Simulation summary

AlGa4P3Sb2 (Cm, no. 8) / GGA-PBEsol / bulk modulus K: 69 GPa
HgCsBrCl2 (P21/m, no. 11) / GGA-PBEsol / bulk modulus K: 7 GPa
ordered TiIn0.5Al0.5 (P4/mmm, no. 123) / r2SCAN meta-GGA / bulk modulus K: 113 GPa
Cd3PbSe4 (I-42m, no. 121) / GGA-PBEsol / bulk modulus K: 47 GPa